Computed values

cubic Bi3Ba4 (I-43d), (100) facet; RPBE (remark: relaxed again to a volume 8% larger than its try's); E_ads(N) from RPBE: 1.37 eV
orthorhombic AlHf3O (Cmcm); RPBE; E_ads(N) from RPBE: -2.40 eV
orthorhombic Ga3Cu2Hf2 (Cmmm), (010) facet; RPBE; E_ads(N) from RPBE: -1.33 eV
orthorhombic CoW2B2 (Immm), (112) facet; RPBE; E_ads(N) from RPBE: -1.01 eV
tetragonal W3Ta5 (P4/mmm); RPBE (remark: −2.00 eV on another face); E_ads(N) from RPBE: -2.55 eV
orthorhombic Ni5YSi3 (Pnma); RPBE; E_ads(N) from RPBE: -1.07 eV
tetragonal Ga8IrZr2 (P4/mmm), (113) facet; RPBE; E_ads(N) from RPBE: 0.01 eV
Th2Co2Tl (P4/mbm), (201) surface; RPBE; E_ads(N) from RPBE: -1.10 eV
Zr2Co2Zn (P4/mbm), (201) surface; RPBE; E_ads(N) from RPBE: -1.23 eV
hexagonal CoW (P6_3/mmc), (10-10) facet; RPBE; E_ads(N) from RPBE: -1.73 eV
monoclinic Ni2Zr2As3 (C2/m), (10-1) facet; RPBE; E_ads(N) from RPBE: 0.36 eV
tetragonal Ti2HfP (P4_2/n), (110) facet; RPBE; E_ads(N) from RPBE: -1.72 eV
orthorhombic NiZrSi2 (Cmcm), (131) facet; RPBE; E_ads(N) from RPBE: -0.32 eV
orthorhombic Ni2Co (Immm), (110) facet; RPBE; E_ads(N) from RPBE: 0.08 eV
orthorhombic InZnGeAs3 (C222_1); RPBE (remark: +1.55 eV on another face); E_ads(N) from RPBE: 1.78 eV
orthorhombic Co3Cr3Ta6C2 (Imm2), (101) facet; RPBE; E_ads(N) from RPBE: -1.94 eV
Hf4SiN3 (P63/mmc), (10-10) surface; RPBE; E_ads(N) from RPBE: -1.40 eV
Ba9In4H (I4/m), (100) surface; RPBE (remark: relaxed again to a volume 10% larger than its try's); E_ads(N) from RPBE: -0.68 eV
tetragonal Ni3Np2P4 (P-4m2), (103) facet; RPBE; E_ads(N) from RPBE: -0.67 eV
tetragonal IrRu2 (I4/mmm), (103) facet; RPBE; E_ads(N) from RPBE: -0.96 eV
tetragonal In6Ba11O3 (I4/mcm), (001) facet; RPBE; E_ads(N) from RPBE: -0.46 eV
hexagonal Rb3Bi (P63/mmc), (10-10) surface; RPBE (remark: relaxed again to a volume 16% larger than its try's); E_ads(N) from RPBE: 2.45 eV
monoclinic CuHf4Si4 (C2/m); RPBE; E_ads(N) from RPBE: -1.20 eV
tetragonal CoFeZr4 (I422), (110) facet; RPBE; E_ads(N) from RPBE: -2.05 eV
β1-ZnNi (P4/mmm), (101) facet; RPBE; E_ads(N) from RPBE: 0.92 eV
ScHf3Si4 (Pm), (012) surface; RPBE; E_ads(N) from RPBE: -1.01 eV
LiMgPdSn-type AlCoFeTi, (110) facet; RPBE; E_ads(N) from RPBE: -1.67 eV
monoclinic GaAu (P2_1/m), (11-1) facet; RPBE; E_ads(N) from RPBE: 1.59 eV
HfTi4N4 (C2/m); RPBE (remark: −2.22 eV and −3.10 eV on other faces); E_ads(N) from RPBE: -2.76 eV
MAX-phase GaTa2C; RPBE (remark: −1.02 eV on another face); E_ads(N) from RPBE: -2.14 eV
orthorhombic HfSc4N5 (Immm); RPBE; E_ads(N) from RPBE: 1.09 eV
cubic GaY4Se3 (Pm-3m), (100) facet; RPBE; E_ads(N) from RPBE: -0.10 eV